Simulation summary

With DD-PBE0 on HSE06 geometries, we obtain for a sulfur–oxygen defect pair (S_C–O_i) in 4H-silicon carbide (4H polytype, charge +1, spin 1/2, on the quasi-cubic site of C, about C1 symmetry, nucleus: Si with 4 C at 1.81 to 1.89 Å, 1.81 Å from the atom with the most spin) (remark: this charge is never the stable one; the isotropic part lacks core polarization) an A_iso(²⁹Si) of 27.4 MHz and a ²⁹Si anisotropic HFCC A_aniso (A∥ = A_iso + 2A_aniso) of -1.16 MHz.
Calculations on Au on Si's site next to interstitial vanadium (V, which isn't a vacancy) in diamond cubic Si (Fd-3m) (charge +2, spin 1, about C2v symmetry, nucleus: Si with 4 Si at 2.35 to 2.41 Å and 1 V at 2.75 Å, 2.75 Å from the atom with the most spin) with DD-PBE0 on HSE06 geometries (remark: the isotropic part lacks core polarization) yield an A_iso(²⁹Si) of 0.03 MHz and a ²⁹Si anisotropic HFCC A_aniso (A∥ = A_iso + 2A_aniso) of -5.01 MHz.
Calculations on the rhodium interstitial in β-silicon nitride (charge 0, spin 1/2, about C1 symmetry, nucleus: Si with 4 N at 1.73 to 1.75 Å, 2.72 Å from the atom with the most spin) with HSE (remark: the isotropic part lacks core polarization) yield an A_iso(²⁹Si) of 2.11 MHz and a ²⁹Si anisotropic HFCC A_aniso (A∥ = A_iso + 2A_aniso) of -0.46 MHz.
With r2SCAN on HSE06 geometries, we obtain for a sulfur–zirconium defect pair (S_O–Zr_Si) in alpha-quartz silica (No. 154) (charge -1, spin 1/2, about C1 symmetry, nucleus: Si with 4 O at 1.60 to 1.62 Å, 5.05 Å from the atom with the most spin) (remark: the isotropic part lacks core polarization) an A_iso(²⁹Si) of -15.0 MHz and a ²⁹Si anisotropic HFCC A_aniso (A∥ = A_iso + 2A_aniso) of -0.60 MHz.